Computed values

SrCaPt (F-43m), neutral Sr-on-Ca antisite, 48-atom cell, from the pure elements by PBEsol -> formation energy E_f 0.1 eV
ZnK2Br4 (P21/m, monoclinic), Vac_K× defect (site 1 of 2), supercell size: 28 atoms by PBEsol -> average outward relaxation of the first-neighbor shell around the defect 0.073 Å, maximum host-atom displacement 0.326 Å